4H-SiC in P63mc, Be on C's site, on the quasi-cubic site of C, net spin 2 μB at charge 0 and 1 μB at charge -1; DD-r²SCAN + one-dimensional multiphonon theory with HSE06 coupling (remark: the same atoms are lower as another defect; the spin is unsure; from an extrapolated curve; other routes probably dominate; such values missed their lab check badly, and real capture can be far faster); electron trapping cross-section at 300 K, direct multiphonon mechanism, trap charge 0 before capture: 8.3e-22 cm²; direct NMP hole capture cross section, 300 K, charge state -1: 2.3e-20 cm²
diamond cubic Si, interstitial aluminum atom, net spin moment: 1 μB for charge +2, 0 μB for charge +1; r²SCAN + one-dimensional multiphonon theory with HSE06 coupling (remark: one charge would lose its carrier to a band; other routes probably dominate; such values missed their lab check badly, and real capture can be far faster); direct NMP hole capture cross section, 300 K, charge state +1: 7.1e-22 cm²
alpha-Al2O3, bromine at the oxygen position, net spin moment: 1 μB for charge 0, 0 μB for charge -1; HSE06 + one-dimensional multiphonon theory (remark: one charge is never the lowest (negative U); from an extrapolated curve; near or past the s-wave limit, so it only shows fast capture; such values missed their lab check badly, and real capture can be far faster); electron trapping cross-section at 300 K, direct multiphonon mechanism, trap charge 0 before capture: 1.5e-14 cm²; electron trapping cross-section at 150 K, direct multiphonon mechanism, trap charge 0 before capture: 1.5e-14 cm²; electron trapping cross-section at 450 K, direct multiphonon mechanism, trap charge 0 before capture: 1.8e-14 cm²; C_n (300 K, direct multiphonon capture, defect charge q = 0 before capture): 2.9e-07 cm³/s; local Arrhenius activation energy of the electron-capture cross-section σ_n at about 300 K, trap charge 0 before capture: 0.01 eV
β-Si3N4 in P6_3/m, iridium at the silicon position, net spin moment: 1 μB for charge 0, 2 μB for charge -1; HSE06 + one-dimensional multiphonon theory (remark: the spin is unsure; from an extrapolated curve; other routes probably dominate; such values missed their lab check badly, and real capture can be far faster); direct NMP hole capture cross section, 300 K, charge state -1: 1e-22 cm²; direct NMP hole capture cross section, 150 K, charge state -1: 6e-23 cm²; direct NMP hole capture cross section, 450 K, charge state -1: 3.7e-22 cm²; direct multiphonon rate coefficient for hole capture at T = 300 K into the defect with initial charge q = -1: 1.2e-15 cm³/s; E_a of the hole-capture cross-section σ_p(T) around 300 K (initial charge state q = -1): 0.06 eV
monoclinic HfO2 in P21/c, interstitial Mo, net spin 1 μB at charge +1 and 0 μB at charge 0; r²SCAN + one-dimensional multiphonon theory with HSE06 coupling (remark: the spin is unsure; other routes probably dominate; such values missed their lab check badly, and real capture can be far faster); electron trapping cross-section at 300 K, direct multiphonon mechanism, trap charge +1 before capture: 9.9e-15 cm²
InGaZnO4 in P2/m, selenium at the oxygen position, ordered cation arrangement, at the O site with 2 Ga and 2 Zn nearest neighbours, mean distance 2.03 Å, net magnetization 1 μB in charge state +1 and 0 μB in charge state 0, metastable structure in charge state 0; r²SCAN + one-dimensional multiphonon theory with HSE06 coupling (remark: one charge is never the lowest (negative U); depends on where the coupling is taken; such values missed their lab check badly, and real capture can be far faster); direct NMP hole capture cross section, 300 K, charge state 0: 4.6e-15 cm²
wurtzite GaN, interstitial platinum atom, net spin moment: 0 μB for charge +4, 1 μB for charge +3; HSE06 + one-dimensional multiphonon theory (remark: one charge is never the lowest (negative U); the carrier changes its orbital on the way; from an extrapolated curve; other routes probably dominate; depends on where the coupling is taken; such values missed their lab check badly, and real capture can be far faster); electron trapping cross-section at 300 K, direct multiphonon mechanism, trap charge +4 before capture: 1.7e-23 cm²; electron trapping cross-section at 150 K, direct multiphonon mechanism, trap charge +4 before capture: 1.2e-24 cm²; electron trapping cross-section at 450 K, direct multiphonon mechanism, trap charge +4 before capture: 3.3e-22 cm²; C_n (300 K, direct multiphonon capture, defect charge q = +4 before capture): 4.3e-16 cm³/s; local Arrhenius activation energy of the electron-capture cross-section σ_n at about 300 K, trap charge +4 before capture: 0.16 eV
α-quartz SiO2 in P3221, F on O's site, net spin 0 μB at charge +1 and 1 μB at charge 0; r²SCAN + one-dimensional multiphonon theory with HSE06 coupling (remark: one charge is never the lowest (negative U); one vibration describes it poorly; such values missed their lab check badly, and real capture can be far faster); direct NMP hole capture cross section, 300 K, charge state 0: 2.5e-20 cm²